DD-r2SCANH run on rhombohedral BTO (No. 160) finished: calculated largest gap near EF = 4.129 eV, calculated ε(lowest unoccupied) − ε(highest occupied) = 4.129 eV; vs measured: BaTiO3 (perovskite, P4mm): band gap = 3.3 eV (approximate)